Computed values

1. ordered Na2Se0.8S0.2 [No. 87]: r2SCAN+rVV10 shifted to the HSE06 gap refractive index at long wavelengths 1.90, electronic permittivity 3.60, refractive index at 589 nm 1.99, birefringence at long wavelengths 0.000, birefringence at 589 nm 0.000, Abbe number 12
2. Sr3La2UN6 [No. 12]: r2SCAN shifted to the HSE06 gap calculated onset above band gap 0.32 eV, onset of direct absorption at 10 per μm 2.62 eV, direct absorption at 589 nm 0.00 per μm, efficiency of an ideal solar cell 0.5 μm thick by direct absorption 13.9 %